## ScSe (P63/mmc), on the lattice of ScTe
PBEsol results
ΘD (elastic): 289.0 K